## Cu2 La1 Sb2 Zr1 [P-3m1], at the lattice parameters of LaZrPd2Sb2
AM05 results
D(E) averaged from about 0.2 eV below to about 0.2 eV above EF: 0.494 states/eV per atom